| crystal | case | functional | remark | result |
|---|---|---|---|---|
| AbA/BaB/AcA/BaB/AbA-stacked 5-layer WS2 | sites lettered from the bottom, anions in capitals | LDA | not checked against measurements; the LDA lacks long-range dispersion | Eb per interface 12.38 meV Å⁻² |
| amorphous WO3 with an OH density of 4.1 nm⁻², as a model of native W oxide | reaction O-[C3H9Si]* + Hf(NMe2)4 → O-Hf(NMe2)3* + [C3H9Si]NMe2 (Hf(NMe2)4 = tetrakis(dimethylamido)hafnium) at a full inhibitor layer of (dimethylamino)trimethylsilane (bound by SiMe3(NMe2) + H* → SiC3H9* + C2H7N; 2.7 per nm²), less one molecule per cell,, 1.46 nm² cell | HSE06-D3(BJ)//r2SCAN+rVV10 | not checked against measurements; from a constrained structure, not a true saddle; one patch of a glass that a learned potential made; the constraint may raise the top | ΔE‡ relative to the separated reactants 1.68 eV; transition-state energy relative to the adsorbed state 2.56 eV |